Calculated properties

wurtzite GaN containing 16.7 at.% lutetium relative to total cations, (0001)-oriented film at -2% biaxial strain, single Ga40Lu8N48 special quasirandom structure, monodomain; r2SCAN+rVV10 (remark: not checked against measurements); piezoelectric coefficient e33 0.81 C/m²; piezoelectric coefficient e31 -0.61 C/m²; piezoelectric coefficient e15 -0.43 C/m²; e31,eff of a substrate-clamped thin film -0.91 C/m²
wurtzite Al0.75Sc0.25N with Y on 8.33% of the cation sites, stress-free, one quasi-random Al32Sc12Y4N48 cell, single domain; DFT-LDA (remark: not checked against measurements); piezoelectric coefficient e33 2.65 C/m²; piezoelectric coefficient e31 -0.80 C/m²; piezoelectric coefficient e15 -0.33 C/m²; e31,eff of a substrate-clamped thin film -2.52 C/m²